1. cubic RbCl(100)/tetragonal Ca4As2O(001) interface: r2SCAN+rVV10 with HSE06 band edges valence band offset ΔE_v (positive if lower in Ca4As2O) -4.38 eV, conduction band offset ΔE_c (positive if lower in Ca4As2O) 0.05 eV
2. rock-salt GdSb(100) deposited on orthorhombic GeS(100): r2SCAN+rVV10 (remark: this method failed a lab check: work of separation) work of separation W_sep 0.62 J m⁻²
3. As in place of Si at the interface of TiSi(101) on Si(001), 1.69×10¹⁴ per cm²: HSE06 hybrid DFT (remark: a nearly equal site gives another shift; an idealized interface; the same calculation in r2SCAN failed its lab check) ΔE_seg (bulk Si → interface) -0.83 eV, energy of segregation to the interface from within TiSi -0.39 eV, E(impurity in TiSi) − E(impurity in Si) -0.44 eV, change in electron barrier height upon doping -0.37 eV
4. chalcopyrite ZnSnSb2(110)/chalcopyrite AgGaTe2(110) interface: r2SCAN+rVV10 with dielectric-dependent hybrid r2SCAN band edges (remark: not checked against measurements) valence band offset ΔE_v (positive if lower in AgGaTe2) 0.60 eV, conduction band offset ΔE_c (positive if lower in AgGaTe2) -0.24 eV
5. HfPt on amorphous HfO2: r2SCAN meta-GGA (remark: a learned potential made the glass) workfunction of the detached gate metal 3.677 eV, unrelaxed work of adhesion 3.351 J m⁻²
6. phosphorus replacing silicon at the interface between HfSi2(010) and Si(001), 2D concentration of 1.69×10¹⁴ atoms per cm²: r2SCAN meta-GGA (remark: an idealized interface; this method failed its lab check) electron barrier height 0.10 eV, hole Schottky barrier height 0.68 eV
7. trigonal SnS2(0001)/tetragonal HfO2(101) interface: r2SCAN+rVV10 with HSE06 band edges valence band offset ΔE_v (positive if lower in HfO2) 0.39 eV, conduction band offset ΔE_c (positive if lower in HfO2) -3.63 eV
8. zircon-type ZrSiO4(100) deposited on fluorite CaF2(111): r2SCAN+rVV10 work of separation W_sep 0.97 J m⁻², minimum atom–atom distance between film and substrate 2.06 Å, interface dipole potential 0.82 eV
9. hexagonal InGaO3(0001)/rhombohedral Ba3Nb2O8(0001) interface: r2SCAN+rVV10 with HSE06 band edges valence band offset ΔE_v (positive if lower in Ba3Nb2O8) 0.38 eV, conduction band offset ΔE_c (positive if lower in Ba3Nb2O8) -2.52 eV
10. tetragonal LaOCl(001) deposited on fcc Al(100): r2SCAN+rVV10 (remark: this method missed its lab check) out-of-plane optical permittivity ε_∞,⊥ of the film 3.95
11. L21 Co2FeAl(100) on top of cubic CaS(100): r2SCAN+rVV10 with HSE06 band edges (remark: this method failed a lab check: a barrier's change between two metals on one substrate) n-type barrier height 0.63 eV, p-type barrier height 2.77 eV
12. amorphous Si0.9Al0.1O1.95 on InGaAs2: r2SCAN with hybrid band edges (remark: a learned potential made the glass; this method failed its lab check) conduction band discontinuity (Si0.9Al0.1O1.95 relative to InGaAs2) 4.915 eV, valence band discontinuity (barrier for holes) 3.881 eV
13. Ta(110) on GeO2(101) (rutile structure): r2SCAN+rVV10 (remark: this method failed its lab check) work of separation W_sep 3.54 J m⁻², work of adhesion W_ad (at most 2γ_metal) 3.54 J m⁻², contact angle (CA) 76 deg
14. Se substituting for P at the Au(001)/InP(001) interface, 2D concentration of 1.43×10¹⁴ atoms per cm²: HSE06 hybrid DFT (remark: the reference site may not be converged; a lone dopant may differ; an idealized interface; the same calculation in r2SCAN failed its lab check on Si and Ge) energy of segregation to the interface from within InP -0.84 eV
15. Si3N4(0001) (β-silicon nitride type) with a Rh(001) overlayer: r2SCAN+rVV10 (remark: this method failed its lab check) work of separation W_sep 2.77 J m⁻², work of adhesion W_ad (at most 2γ_metal) 2.77 J m⁻², contact angle (CA) 96 deg
16. I-42d MgGeAs2(110) on I-42d AgAlSe2(110), fit 2: r2SCAN+rVV10 with HSE06 band edges (remark: this method missed its lab check) valence band offset ΔE_v (positive if lower in AgAlSe2) 0.76 eV, conduction band offset ΔE_c (positive if lower in AgAlSe2) -0.04 eV